Simulation summary

We ran G0W0 with spin-orbit coupling on tetragonal Ag2HgSiS4 (I-42m) and found that its theoretical band gap is 1.6 eV.
We ran r2SCAN meta-GGA on a (201)-oriented monoclinic Be15PtSe16 surface (C2/m) (remark: perhaps lowered by a distortion) and found that its E_surf is 0.1 J/m^2.
When trigonal Ba3In3SnB4N4 (P3m1) is calculated with r2SCAN meta-GGA, the V/N is 23 A^3/atom.
When a (001)-oriented orthorhombic Ba2PtO3 surface (Immm) is calculated with r2SCAN meta-GGA, the ionization potential is 2.0 eV.
When MgNi7Sn4O16 (R-3m) is calculated with HSE06 hybrid DFT (remark: the magnetic order is undecided), the total magnetic moment per atom is 0.0 μ_B/atom.
When rhombohedral NaInO2 (R-3m) is calculated with HSE06 hybrid DFT, the theoretical band gap is 3.6 eV. When it is measured, the band gap is 3.9 eV (powder).
When CdS (C2/m) is calculated with HSE06 hybrid DFT, the theoretical band gap is 2.2 eV. As measured, CdS (P63mc) has a band gap of 2.42 eV (bulk).
We ran r2SCAN meta-GGA on hexagonal Ti3MoC4 (P6_3/mmc) and found that its K_0 is 290 GPa.
When a (111)-oriented orthorhombic Sc2B3C surface (Cmcm) is calculated with r2SCAN meta-GGA, the work function Φ is 3.7 eV.
We ran r²SCAN+rVV10 on Ta2SiTe4 (P-1) and found that its total magnetic moment per atom is 0.0 μ_B/atom.
When monoclinic Zn15Ni13Mn2O30(OH)2 (Cm) is calculated with r²SCAN+U, the K_0 is 183 GPa.
When hexagonal GeAs2Te4 (P6_3mc) is calculated with HSE06 hybrid DFT, the theoretical minimum direct energy gap is 0.57 eV.